Computed values

1. atomic chlorine on cubic fluorite CoSi2(110) at a coverage of one adatom per cell, 120 Å² surface supercell: r2SCAN meta-GGA (remark: the bare face reconstructs in this cell) mean Co-Cl bond length between added atoms and substrate 2.37 angstrom, mean Si-Cl bond length between added atoms and substrate 2.20 angstrom